{"compound": "2H-SiC", "space_group": "P6₃mc, #186", "system": "uniaxially strained by -3% along [11̄00], zero transverse strain", "method": "DFT (LDA)", "elastic strain energy [meV/atom]": 15.55, "σ (uniaxial, tension positive) [GPa]": -16.46}
{"compound": "MgHfTa2O8", "space_group": "C2", "system": "+1% uniaxial strain along [001]", "method": "DFT (PBE)", "elastic strain energy [meV/atom]": 1.062, "σ (uniaxial, tension positive) [GPa]": 3.132}
{"compound": "ZnMg₃O₄", "space_group": "Cmmm, #65", "system": "-2% (001) biaxial strain", "method": "MACE-MPA-0 (machine-learned potential)", "elastic strain energy [meV/atom]": 8.421, "average in-plane stress (tensile positive) [GPa]": -7.074}
{"compound": "Cu₄Co₃", "space_group": "R3̄m, #166", "system": "+2% (0001) biaxial strain", "method": "PET-OMat-S (machine-learned potential)", "elastic strain energy [meV/atom]": 9.348, "average in-plane stress (tensile positive) [GPa]": 6.398}
{"compound": "GaIn₃SbP₃", "space_group": "R3m, #160", "system": "-1% (0001) biaxial strain", "method": "DFT (PBE)", "elastic strain energy [meV/atom]": 1.943, "average in-plane stress (tensile positive) [GPa]": -1.167}
{"compound": "wurtzite LiF", "system": "+2% (112̄0) biaxial strain", "method": "CHGNet 0.3.0 (machine-learned potential)", "elastic strain energy [meV/atom]": 1.228, "average in-plane stress (tensile positive) [GPa]": 0.982}
{"compound": "GeSi15", "space_group": "Amm2", "system": "+0.5% biaxial strain in the (010) plane", "method": "Tersoff (force field)", "elastic strain energy [meV/atom]": 0.579, "average in-plane stress (tensile positive) [GPa]": 0.942}
{"compound": "La₂Be₃P₄", "space_group": "P6̄m2, #187", "system": "-0.75% (0001) biaxial strain", "method": "AM05", "elastic strain energy [meV/atom]": 1.328, "average in-plane stress (tensile positive) [GPa]": -1.275}
{"compound": "WMoS4", "space_group": "P-3m1", "system": "+1% biaxial strain in the (0001) plane, other dimensions held", "method": "PBE+D3(BJ)", "elastic strain energy [meV/atom]": 3.144, "average in-plane stress (tensile positive) [GPa]": 2.841}
{"compound": "PdCuAgCo", "space_group": "P3m1, #156", "system": "+1.6% (0001) biaxial strain", "method": "EAM (force field)", "elastic strain energy [meV/atom]": 3.866, "average in-plane stress (tensile positive) [GPa]": 2.380}
{"compound": "ZnS", "space_group": "P3m1, #156", "system": "uniaxially strained by +2.4% along [11̄00], zero transverse strain", "method": "DFT (r2SCAN)", "elastic strain energy [meV/atom]": 4.427, "σ (uniaxial, tension positive) [GPa]": 3.108}
{"compound": "Co₅La", "space_group": "Cccm, #66", "system": "uniaxially strained by -3.6% along [010], zero transverse strain", "method": "CHGNet 0.3.0 (machine-learned potential)", "elastic strain energy [meV/atom]": 9.779, "σ (uniaxial, tension positive) [GPa]": -6.055}
{"compound": "PdFe₃Li₃O₈", "space_group": "R3̄m, #166", "system": "+0.8% (0001) biaxial strain", "method": "MACE-MPA-0 (machine-learned potential)", "elastic strain energy [meV/atom]": 1.274, "average in-plane stress (tensile positive) [GPa]": 2.411}
{"compound": "NbSn2S3Se3", "space_group": "P3m1", "system": "-3% biaxial strain in the (0001) plane", "method": "r2SCAN+rVV10", "remark": "doubtful: it includes the strain energy of another functional's geometry", "elastic strain energy [meV/atom]": 31.25}
{"compound": "La2TiO5", "space_group": "Pnma", "system": "+2% biaxial strain in the (010) plane, other dimensions held", "method": "DFT (r2SCAN)", "elastic strain energy [meV/atom]": 8.943, "average in-plane stress (tensile positive) [GPa]": 4.729}
{"compound": "FeRuTe₄", "space_group": "P2/m, #10", "system": "ε_[010] = +1%, uniaxial", "method": "DFT (PBEsol)", "elastic strain energy [meV/atom]": 1.108, "σ (uniaxial, tension positive) [GPa]": 1.673}